{"compound": "tetragonal CsBa2Bi2O7", "space_group": "I4mm", "method": "G₀W₀@r²SCAN", "narrowing of the bands at the Fermi level by G0W0 from r2SCAN [%]": -10, "occupied bandwidth by G0W0 from r2SCAN [eV]": 13.50, "quasiparticle weight Z at the Fermi level by G0W0 from r2SCAN": 0.627}
{"compound": "orthorhombic MnIn2F6", "space_group": "Imma", "method": "r²SCAN+rVV10", "volume [Å³ per atom]": 18}
{"compound": "monoclinic Sr5As2P6", "space_group": "C2/m", "system": "temperature: 300", "method": "r²SCAN+rVV10", "lattice thermal conductivity along c at 300 K by the Boltzmann equation in r2SCAN [W/(m K)]": 3.90}
{"compound": "Ca3SnSe4", "space_group": "P4/mmm", "method": "HSE06 hybrid DFT", "calculated least direct gap [eV]": 0.65}
{"compound": "Li3Cd2In3", "space_group": "Immm", "system": "(112) surface", "method": "r²SCAN+rVV10", "surface energy [J/m²]": 0.8}
{"compound": "K2Ca2Ge2O7", "space_group": "P-31m", "system": "(10-10) surface", "method": "r2SCAN meta-GGA", "surface energy [J/m²]": 0.8}
{"compound": "tetragonal Tm2In3", "space_group": "P4/m", "system": "(121) surface plane", "method": "r2SCAN meta-GGA", "surface energy [J/m²]": 0.9}
{"compound": "hexagonal lithium chloride (LiCl)", "space_group": "P6_3mc", "method": "AMSET without the carriers' screening of phonons (r²SCAN's bands fitted to HSE06's, with spin-orbit coupling)", "share of polar phonons in the pure crystal's scattering of holes at 600 K [%]": 84, "ratio of the best axis's peak power factor with holes at 600 K by AMSET to the worst axis's at that doping": 1.2, "peak power factor with holes at 600 K by AMSET along the best axis [μW/(cm K²)]": 2.7, "conductivity with 10¹⁹ holes per cm³ at 600 K by AMSET [S/cm]": 1, "mobility with 10¹⁹ holes per cm³ at 600 K by AMSET [cm²/(V s)]": 1}